First-principles data

Al5InN5P in Cm, no. 8, neutral interstitial Li atom (Li_i), periodic cell with 36 atoms by r2SCAN => largest shift of a host atom 0.331 Å